First-principles data

We ran r²SCAN on Y7ScO12 in C2/c and found that its rms displacement at 298 K (Y, a) is 0.063 Å, its rms displacement at 298 K (Y, b) is 0.062 Å, its rms displacement at 298 K (Y, c) is 0.062 Å, its rms displacement at 298 K (Sc, a) is 0.065 Å, its rms displacement at 298 K (Sc, b) is 0.067 Å and its rms displacement at 298 K (Sc, c) is 0.066 Å.
We ran r2SCAN+rVV10 on DySI in Pmmn and found that its rms displacement at 298 K (I, a) is 0.117 Å, its rms displacement at 298 K (I, b) is 0.228 Å and its rms displacement at 298 K (I, c) is 0.127 Å.
We ran r2SCAN+rVV10 on Cs2PdSb2 in Cmcm and found that its rms displacement at 298 K (Sb, a) is 0.150 Å, its rms displacement at 298 K (Sb, b) is 0.185 Å and its rms displacement at 298 K (Sb, c) is 0.157 Å.
When Sr5(PO4)3Cl in P63/m is calculated with r²SCAN, the rms displacement at 298 K (Sr, c) is 0.078 Å, the rms displacement at 298 K (Sr, perpendicular to c) is 0.092 Å, the rms displacement at 298 K (P, c) is 0.073 Å, the rms displacement at 298 K (P, perpendicular to c) is 0.074 Å, the rms displacement at 298 K (O, c) is 0.104 Å and the rms displacement at 298 K (O, perpendicular to c) is 0.110 Å.
When Ba2SrCaS4 in P2/m is calculated with r2SCAN+rVV10, the rms displacement at 298 K (Ca, a) is 0.102 Å, the rms displacement at 298 K (Ca, b) is 0.104 Å, the rms displacement at 298 K (Ca, c) is 0.098 Å, the rms displacement at 298 K (S, a) is 0.098 Å, the rms displacement at 298 K (S, b) is 0.097 Å and the rms displacement at 298 K (S, c) is 0.098 Å.
When Er2Si2O7 in P21/c is calculated with r²SCAN, the rms displacement at 298 K (O, a) is 0.088 Å, the rms displacement at 298 K (O, b) is 0.087 Å and the rms displacement at 298 K (O, c) is 0.090 Å.
When Y3MnGaS7 in P63 is calculated with r²SCAN, the rms displacement at 298 K (Y, c) is 0.092 Å, the rms displacement at 298 K (Y, perpendicular to c) is 0.092 Å, the rms displacement at 298 K (Mn, c) is 0.094 Å, the rms displacement at 298 K (Mn, perpendicular to c) is 0.101 Å, the rms displacement at 298 K (Ga, c) is 0.077 Å and the rms displacement at 298 K (Ga, perpendicular to c) is 0.092 Å.
When GaSCl in Pmn21 is calculated with r2SCAN+rVV10, the rms displacement at 298 K (Cl, a) is 0.160 Å, the rms displacement at 298 K (Cl, b) is 0.142 Å and the rms displacement at 298 K (Cl, c) is 0.145 Å.